Simulation summary

[DFT (LDA)] ZrHf2Ru in P4mm, on the lattice of ZrTa2Ru: computed bandgap energy = 0.00 eV
[DFT-HSE06] Sc2Au4ZnGa in #123: computed bandgap energy = 0.00 eV
[DFT-PBEsol] BaLaV2O5 in #123: computed bandgap energy = 0.00 eV
[mTASK] monoclinic hafnium(IV) oxide in #14: computed bandgap energy = 5.71 eV [experimental value: band gap 5.8 eV (monoclinic)]
[TASK] barium metasilicate in #166: computed bandgap energy = 5.56 eV
[HSEsol] Ca4AgZn in #123: computed bandgap energy = 0.00 eV
[DFT-PBEsol] Co4AlIn2Ge in #47, +4.5% biaxial strain parallel to (001): computed bandgap energy = 0.00 eV
[HSE03] Hg3Sn2Se4Te in #160: computed bandgap energy = 0.00 eV